Calculated properties

Task: estimate the DFT-r2SCAN result for Y3MnGaS7 (P6_3, hexagonal).
Answer: electrons per atom (filled shells, S 3p) 4.8 and band centre from the valence band top (filled shells, S 3p) -2.85 eV